Simulation summary

Compound, Symmetry, Functional, Enthalpy of formation [eV atom⁻¹]
UPb2TeO8, P21/c, MACE-MPA-0 (machine-learned potential), -2.0